Compound, Space group, System, Functional, Remark, Result
monoclinic InGaZnO4, P2/m, "Sn_In-Va_Ga pair, modeled as an ordered alloy", HSE06 hybrid DFT, Sn_In–v_Ga(+3) can rearrange into a lower defect; the host may rearrange around Sn_In–v_Ga(+3); shallow levels aren't counted, most positive stable charge state 3 e
β-Ga2O3, -, Ti_Ga, HSE06 hybrid DFT, shallow levels aren't counted, most positive stable charge state 1 e; lowest stable q 0 e